Simulation summary

DFT (r2SCAN) gives YCoSi3 (Cmmm) a mean Bader basin volume (Y) of 14.4 Å³, a mean Bader basin volume (Co) of 15.1 Å³ and a mean Bader basin volume (Si) of 17.2 Å³.
DFT (r2SCAN) gives YSc$_{2}$Pd$_{4}$Al (#166) an electrons per atom (filled shells, Al 3p) of 2.4 and a band centre from the Fermi level (filled shells, Al 3p) of -3.20 eV.
DFT (r2SCAN) predicts that Sc$_{5}$Cu$_{3}$ (#123) has a Curie Weiss temperature of 24 K.
r²SCAN+rVV10 predicts that La4SeS3 (Cmmm) has an absorption of a small sphere in water (400 to 700 nm) of 44 μm²/μm³ and an absorption of a small sphere in water (700 to 1350 nm) of 11 μm²/μm³.
DFT (r2SCAN) gives YFe$_{6}$Si$_{6}$ (#191) an interband ε2 (3 eV) of 13 and an interband ε2 (5 eV) of 15.
hybrid DFT (HSE06) predicts that NbTe$_{3}$O$_{9}$ (#9) has a computed band gap of 1.4 eV.
r²SCAN+rVV10 gives TlGa$_{2}$Cl$_{8}$ (#12) a formation energy of -1.2 eV/atom.
r²SCAN+rVV10 predicts that CsNdSnS$_{4}$ (#11) has a nearest neighbours (Sn–S) of 2.35 Å, a nearest neighbours (Nd–S) of 2.86 Å and a nearest neighbours (Cs–S) of 3.35 Å.
DFT (r2SCAN) predicts that SrCaSn$_{4}$ (#216) has a colour CIELAB (L*) of 87, a colour CIELAB (a*) of 3, a colour CIELAB (b*) of 15 and a colour CIELAB (C*) of 15.
DFT (r2SCAN) gives Y$_{2}$MnCo$_{3}$ (#194) a mean Bader charge (Y) of 1.42 e, a mean Bader charge (Mn) of -0.28 e and a mean Bader charge (Co) of -0.86 e.
DFT (r2SCAN) predicts that MgAu$_{3}$ (#139) has a nearest neighbours (Mg–Au) of 2.87 Å and a nearest neighbours (Au–Au) of 2.88 Å.
DFT (r2SCAN) predicts that Ag$_{9}$Zn$_{2}$Sn (#123) has a resistivity times mean free path along worst axis of 18.3 ×10⁻¹⁶ Ω m².